SrMgCu4Sn2 [R-3m, No. 166] | SevenNet-l3i5 (machine-learned potential) (remark: without LO-TO splitting) | top zone-centre optical mode: 300 1/cm
LaAgSeSO8 [P3m1], -2.4% biaxial strain in the (0001) plane | HSE06 | a: 5.246 Å | length of lattice vector c: 7.857 Å | ρ: 4.308 g/cm3 | mean nearest-neighbor separation: 1.707 Å | shortest S–X distance (X in the first shell): 1.463 Å | distance from S to its farthest first-shell neighbor: 1.483 Å
Ti8Si2C3N [Cm] | HSEsol | DOS within ~0.4 eV of EF: 0.312 states/eV per atom
Sr4Pt3P [Pmm2, No. 25] | r2SCAN | DOS within ~0.2 eV of EF: 0.260 states/eV per atom | arithmetic mean of the Voigt and Reuss shear moduli: 26.05 GPa | E_Hill: 66.76 GPa | Poisson's ratio (Hill): 0.281 | longitudinal sound velocity vl (polycrystalline): 3.383 km/s | polycrystalline shear wave velocity: 1.866 km/s
Rh4LiGaGe2 [P4/mmm, No. 123] | PET-OMat-S (machine-learned potential) | arithmetic mean of the Voigt and Reuss shear moduli: 60.60 GPa | E_Hill: 162.1 GPa | elastic stiffness constant C11: 256.6 GPa | elastic stiffness constant C12: 114.9 GPa | elastic stiffness constant C13: 130.6 GPa | elastic stiffness constant C33: 234.2 GPa
InZrCu4 [F-43m, No. 216] | revTPSS | DOS within ~0.2 eV of EF: 0.625 states/eV per atom
HfTiAsB [P63mc, No. 186] | r2SCAN | elastic stiffness constant C33: 290.9 GPa | elastic stiffness constant C44: 135.1 GPa | Poisson's ratio (Hill): 0.241 | longitudinal sound velocity vl (polycrystalline): 5.751 km/s | polycrystalline shear wave velocity: 3.360 km/s | θD from elastic constants: 444.6 K
Ag2CuAu2 [I4mm] | vdW-DF-C09 (remark: doubtful: it includes the strain energy of another functional's geometry) | enthalpy of formation: 0.00 eV atom⁻¹
C6H12Cl2HgN4Te3 [P-1] | r2SCAN+D3(BJ) | mean atomic volume: 13.9 A^3/atom
Fe5Pd6Ge [Immm] | SOGGA11 (remark: doubtful: it includes the strain energy of another functional's geometry) | enthalpy of formation: -0.17 eV atom⁻¹
TiFe4Zn [F-43m, No. 216], +0.8% biaxial strain in the (110) plane | PET-OMat-S (machine-learned potential) | strain energy per atom: 1.452 meV atom⁻¹ | average in-plane normal stress (+ tensile, − compressive): 2.332 GPa
Ta5Ru [C2/m, No. 12], -1.5% biaxial strain in the (001) plane | MACE-MPA-0 (machine-learned potential) | mean atomic volume: 17.2 A^3/atom
Cd5ZnS4Te2 [P3m1, No. 156] | r2SCAN | min. optical phonon freq. at Γ (imag. as negative): 18.71 1/cm
LuBiSi2O7 [C2, No. 5] | MACE-MPA-0 (machine-learned potential) | B0: 125 GPa
ScZrN [P-6m2, No. 187] | SCAN | DOS within ~0.2 eV of EF: 0.347 states/eV per atom
W2CoAl3 [R-3m, No. 166], -1.5% biaxial strain in the (0001) plane | r2SCAN | mean atomic volume: 13.2 A^3/atom
NiCu5 [R32, No. 155] | PBEsol | enthalpy of formation: 0.02 eV atom⁻¹
Zr4S2Se5Te [P3m1, No. 156] | r2SCAN+D3(BJ) | ρ: 5.178 g/cm3 | mean nearest-neighbor separation: 2.664 Å | a: 3.775 Å | average distance from the Zr site to its 6 nearest neighbors: 2.685 Å
Pt2CuAl [Pmmm, No. 47] | HSE06 (remark: without LO-TO splitting) | top zone-centre optical mode: 300 1/cm
TiPtNi2Al4 [R3m] | HSE06 | enthalpy of formation: -0.68 eV atom⁻¹
BaMgAg2Al [I-4m2, No. 119], +1% uniaxial strain along [110] | PBEsol | computed energy band gap: 0.00 eV
4H-ZnSe, started as P63mc (form 2) | RS-DDH | computed minimum direct energy gap: 2.527 eV; vs expt.: ZnSe (F-43m): band gap = 2.58 eV (298 K)
FePt2Ni [P4/mmm, No. 123], +2.25% shear strain between [110] and [001] | EAM (force field) | strain energy per atom: 1.753 meV atom⁻¹ | shearing stress (τ): 1.963 GPa
NiZrGeAs [P4/nmm, No. 129], +1.5% shear strain between [110] and [001] | r2SCAN | DOS within ~0.2 eV of EF: 0.597 states/eV per atom | spin polarization near the Fermi level: -53.49 % | highest spin moment of any atom: 0.271 μB
AlAuB4 [P6/mmm, No. 191] | mBEEF | DOS within ~0.2 eV of EF: 0.125 states/eV per atom
Ba2Sr4N3H3 [C2/m, No. 12], +1% biaxial strain in the (010) plane | HSE03 | me*: 0.59 m_0
C18H18Br2N2O2 [P-1, No. 2], at 2 GPa | LDA | mh* (harmonic average over directions): 1.692 m_0
Cd2AuZn3 [R-3m, No. 166] | r2SCAN | mean atomic volume: 17.1 A^3/atom
RbK4CuAs2 [R-3m] | PET-MAD-S 1.6 (machine-learned potential) | mean atomic volume: 31.3 A^3/atom
Mg2NiLi [Fm-3m, No. 225] | MACE-MPA-0 (machine-learned potential) | enthalpy of formation: -0.12 eV atom⁻¹
ReCo2Si [Fm-3m, No. 225], on the lattice of MnCo2Si | WC | magnetization M: 0.31 μB per atom
Ti2N2O [Cmc21, No. 36] | LDA (remark: doubtful: it includes the strain energy of another functional's geometry) | enthalpy of formation: -2.04 eV atom⁻¹